Calculated properties

With PET-OMat-S (machine-learned potential), we obtain for the Ca-Ni-Pt compound Ca8Ni3Pt (space group Pm) a frequency of the lowest Γ-point optical mode (negative values denote imaginary frequencies) of 23.50 cm⁻¹.
With PET-OMat-S (machine-learned potential), we obtain for the yttrium manganese oxide Y3MnO (space group P4/mbm) a frequency of the lowest Γ-point optical mode (negative values denote imaginary frequencies) of 44.28 cm⁻¹.
Calculations on C20H10N2 (space group P-1) (under 1.5 GPa) with rVV10 yield a frequency of the lowest Γ-point optical mode (negative values denote imaginary frequencies) of 50.24 cm⁻¹.
Calculations on C2H6Br2SSe (space group P21/c) (at 1 GPa) with rVV10 yield a frequency of the lowest Γ-point optical mode (negative values denote imaginary frequencies) of 18.47 cm⁻¹.
With GGA-PBEsol, we obtain for the indium gallium aluminum nitride InGa4AlN6 (space group P3) a frequency of the lowest Γ-point optical mode (negative values denote imaginary frequencies) of 127.2 cm⁻¹, a strong-absorption edge at α = 10 × 10⁴ cm⁻¹ of 3.380 eV, an optical reflectivity at a wavelength of 589 nm of 20.43 %, a refractive index at 589 nm of 2.611, an absorption index k at 589 nm of 0.296 and a refractive index at 193 nm of 2.577.
Calculations on Sc6Si2BC (space group C2/m) with PET-OMat-S (machine-learned potential) yield a frequency of the lowest Γ-point optical mode (negative values denote imaginary frequencies) of 130.7 cm⁻¹.
With EAM (force field), we obtain for the Ni-Co compound Ni2Co7 (space group Immm) a frequency of the lowest Γ-point optical mode (negative values denote imaginary frequencies) of 57.21 cm⁻¹.
With GGA-PBEsol, we obtain for the Mo-Ru-Co compound Mo3Ru4Co (space group Cmm2) a frequency of the lowest Γ-point optical mode (negative values denote imaginary frequencies) of 79.69 cm⁻¹.
With PET-MAD-S 1.6 (machine-learned potential), we obtain for Zn2CdBe4STe6 (space group Cm) a frequency of the lowest Γ-point optical mode (negative values denote imaginary frequencies) of 37.01 cm⁻¹.
With GGA-PBEsol, we obtain for the thallium rubidium lithium telluride TlRbLi2Te2 (space group P4mm) a frequency of the lowest Γ-point optical mode (negative values denote imaginary frequencies) of 34.20 cm⁻¹, an average high-frequency dielectric constant of 7.699 and a polarization-averaged long-wavelength refractive index of 2.775.
With PET-OMat-S (machine-learned potential), we obtain for the vanadium titanium tantalum silicide VTiTaSi3 (space group Imm2) a frequency of the lowest Γ-point optical mode (negative values denote imaginary frequencies) of -63.07 cm⁻¹.
Calculations on the Ti-Au-Al compound TiAu6Al6 (space group Immm) with PET-OMat-S (machine-learned potential) yield a frequency of the lowest Γ-point optical mode (negative values denote imaginary frequencies) of -65.63 cm⁻¹.
With PET-OMAD-S (machine-learned potential), we obtain for the tantalum tungsten selenide Ta3WSe6 (space group R3) a frequency of the lowest Γ-point optical mode (negative values denote imaginary frequencies) of 82.22 cm⁻¹.
With PET-MAD-S 1.6 (machine-learned potential), we obtain for LiGeP (space group P63mc) a frequency of the lowest Γ-point optical mode (negative values denote imaginary frequencies) of 55.96 cm⁻¹.
With CHGNet 0.3.0+D3(BJ) (machine-learned potential), we obtain for the calcium nickel platinum oxide Ca2NiPtO6 (space group P-3m1) a frequency of the lowest Γ-point optical mode (negative values denote imaginary frequencies) of -91.00 cm⁻¹.
Calculations on AlCo2Cu5 (space group C2/m) with PET-OMat-S (machine-learned potential) yield a frequency of the lowest Γ-point optical mode (negative values denote imaginary frequencies) of 110.3 cm⁻¹.
With SevenNet-l3i5 (machine-learned potential), we obtain for MnNi6In (space group P4/mmm) a frequency of the lowest Γ-point optical mode (negative values denote imaginary frequencies) of 106.4 cm⁻¹.
With PET-OMat-S+D3(BJ) (machine-learned potential), we obtain for the magnesium mercury zinc telluride MgHgZn4Te6 (space group P3m1) a frequency of the lowest Γ-point optical mode (negative values denote imaginary frequencies) of 18.91 cm⁻¹.
Calculations on the Ag-Sn-Bi compound AgSnBi (space group I4mm) with DFT-LDA yield a frequency of the lowest Γ-point optical mode (negative values denote imaginary frequencies) of 31.65 cm⁻¹.
With PET-OMat-S (machine-learned potential), we obtain for the magnesium tin selenide Mg3SnSe4 (space group I-42m) a frequency of the lowest Γ-point optical mode (negative values denote imaginary frequencies) of 67.67 cm⁻¹.
With MACE-MPA-0 (machine-learned potential), we obtain for the copper aluminum oxide CuAl2O4 (space group P-42m) a frequency of the lowest Γ-point optical mode (negative values denote imaginary frequencies) of 117.9 cm⁻¹.
Calculations on Sr2AgO2Cl (space group R-3m) with SevenNet-l3i5+D3(BJ) (machine-learned potential) yield a frequency of the lowest Γ-point optical mode (negative values denote imaginary frequencies) of 52.67 cm⁻¹.
With MACE-MPA-0 (machine-learned potential), we obtain for SnMnO4 (space group P21/c) a frequency of the lowest Γ-point optical mode (negative values denote imaginary frequencies) of 111.4 cm⁻¹.
Calculations on SrTaB4 (space group P6/mmm) with MACE-MPA-0 (machine-learned potential) yield a frequency of the lowest Γ-point optical mode (negative values denote imaginary frequencies) of 114.1 cm⁻¹.
Calculations on the Rb-Pb-Bi compound RbPbBi (space group P63mc) with DFT-LDA yield a frequency of the lowest Γ-point optical mode (negative values denote imaginary frequencies) of 27.55 cm⁻¹.
Calculations on the Ca-Li-Bi compound CaLiBi (space group P63/mmc) with GGA-PBEsol yield a frequency of the lowest Γ-point optical mode (negative values denote imaginary frequencies) of -70.59 cm⁻¹.
With PET-OMat-S (machine-learned potential), we obtain for the Pd-Ni compound PdNi2 (space group C2/m) a frequency of the lowest Γ-point optical mode (negative values denote imaginary frequencies) of 136.2 cm⁻¹.
Calculations on CoRuAg14 (space group Cmmm) with PET-OMat-S (machine-learned potential) yield a frequency of the lowest Γ-point optical mode (negative values denote imaginary frequencies) of 60.79 cm⁻¹.
Calculations on the Cu-Rh-Al compound Cu2RhAl3 (space group P4/mmm) with GGA-PBEsol yield a frequency of the lowest Γ-point optical mode (negative values denote imaginary frequencies) of 115.8 cm⁻¹.
Calculations on the Sc-Pt-Al compound Sc2Pt2Al (space group Immm) with GGA-PBEsol yield a frequency of the lowest Γ-point optical mode (negative values denote imaginary frequencies) of 86.42 cm⁻¹.
Calculations on the hafnium gallium carbide Hf6Ga2C (space group P4/mmm) with GGA-PBEsol yield a frequency of the lowest Γ-point optical mode (negative values denote imaginary frequencies) of 77.10 cm⁻¹.
With GGA-PBEsol, we obtain for ordered Hf0.5Zr0.5Si (space group P4/mmm) (uniaxial [100] strain of +3%, laterally clamped) a frequency of the lowest Γ-point optical mode (negative values denote imaginary frequencies) of 92.04 cm⁻¹.